Computed values

Crystal & Case & Method & Remark & QCC C_Q for In-115 [MHz] \\
\hline
low-density non-crystalline InGaZnO4 (mass density 4.75 g/cm³) & In atom (bonded to 5 O; 3.93 Å from the defect) at interstitial H (charge -1; as H on metal; nearest metals Ga at 1.6 Å, In at 2.9 Å, Zn at 2.9 Å, In at 3.1 Å and Zn at 3.1 Å) & HSE06 on r²SCAN geometries & such values missed their lab check, which had only other elements; a learned potential made the glass; the structure isn't a minimum in HSE06; usually not the lowest form at this charge; includes a lasting rearrangement of the glass & -172 \\